TaSc3N4 [Cmmm] | PBEsol | theoretical density: 7.15 g/cm³ | decomposition energy (negative if stable): 22 meV per atom | total DOS at the Fermi energy: 0.22 per eV per atom